Crystal	Symmetry	Case	Theory	Remark	Result	experimental value
Ag₃₁Pb₂Cu₁₆O₆₄P₁₅	P1	-	r²SCAN	-	ΔE_f -1.21 eV atom⁻¹	-
Ti₂HfB₆ (101̄2)	R3̄m	-	r²SCAN	-	work function φ 4.17 eV	-
AgS₂	C2/m	-	r2SCAN+rVV10	-	ΔE_f 0.00 eV atom⁻¹	-
ScLuSr₃O₆	Cmcm	-	HSE	-	calculated min. direct gap 4.33 eV; calculated band-gap energy (incl. SOC) 4.33 eV	-
Be₃MgPo₂Te₂	P3m1	-	an optimally tuned hybrid (PBE-based)	-	tuned SR EXX fraction 40.6 %; WF spread Ω for the orbital used to tune the hybrid 2.96 Å²	-
bismuth arsenate (BiAsO₄)	P2₁/m	-	r2SCAN+rVV10	-	ΔE_f -1.47 eV atom⁻¹	BiAsO4 (phase not stated): formation enthalpy -795.21 kJ/mol (298.15 K)
potassium tetrachlorostannate(II) (K₂SnCl₄)	Cc	-	r2SCAN+rVV10	-	volume 28.1 Å3/atom	-
Zr₇Sr₁₆SbO₃₂	P1̄	-	r2SCAN0	-	calculated energy gap 1.28 eV	-
PdCo₂Mn₂Sb₂	P4̄m2	-	r²SCAN	-	total magnetic moment per atom 1.53 μ_B/atom	-
Ba₂Ge₃SiO₁₀	P2₁	-	HSE	-	volume 16.4 Å3/atom	-
AlW₂C (0001)	P6₃/mmc	-	r²SCAN	-	surface energy per unit area 1.93 J/m²	-
Zr₃Y₂Lu₂N₈	P4₁2₁2	-	HSE	-	calculated energy gap 1.81 eV	-
Ru₃Th₄ (110)	I4̄3d	-	r²SCAN	-	surface energy per unit area 1.15 J/m²	-
AlGa₂InAs₄	Pmn2₁	-	r2SCAN+rVV10	-	ΔE_f -0.45 eV atom⁻¹	-
Ga₄In₂PtNi₂	P3̄m1	-	r²SCAN	-	volume 17.1 Å3/atom	-
CaBaLi₃PN₄	Cc	-	r²SCAN	-	calculated energy gap 3.03 eV	-
InTa₃	P4/nmm	-	r²SCAN	-	ΔE_f 0.09 eV atom⁻¹	-
HfMnRh2	Fm-3m	-	r²SCAN	-	volume 15.6 Å3/atom	-
SnSc₄Se₃	I4/mmm	-	GGA-PBEsol	-	incompressibility 82 GPa	-
Y₂BaSiO₃N₂	I4cm	-	r2SCAN+rVV10	-	volume 13.2 Å3/atom	-
Al₂BeC₂	P4̄m2	-	HSE06 with spin-orbit coupling	-	calculated energy gap 2.00 eV	-
AgYO₂	R3̄m	-	r²SCAN	-	ΔE_f -2.49 eV atom⁻¹	-
KAlTi2N4	R-3m	-	HSE	-	calculated min. direct gap 3.13 eV	-
Sr9Ti4O17	I4/mmm	-	r²SCAN	-	volume 13.9 Å3/atom	-
Cu₄YSrBaO₈	Amm2	neutral O vacancy (V(O)), μ_O at the O-rich limit	r²SCAN	-	formation energy E_f 2.07 eV	-
RuCu₇Bi₇SrO₈Se₈	Pm	-	r²SCAN	the magnetic order is undecided	total magnetic moment per atom 0.12 μ_B/atom	-
Be3TaN3	P-6m2	(0001) surface	r²SCAN	-	surface energy per unit area 2.35 J/m²	-
K2MgSiTe4	I-42m	-	r²SCAN	-	ΔE_f -0.88 eV atom⁻¹	-
NiAsP	P213	-	OFR2	-	ΔE_f -0.37 eV atom⁻¹	-
RuZnLaSr₃O₈	Amm2	-	r²SCAN	-	ΔE_f -2.58 eV atom⁻¹	-
Ba₄SrH₄(CN₂)₃	P4/mbm	-	r2SCAN+U ΔSCF, scaled to measurement	-	predicted lowest Ce³⁺ 4f → 5d excitation energy 2.02 eV	-
CdTa₂C (0001)	P3̄m1	-	GGA-PBEsol	-	work function φ 4.45 eV	-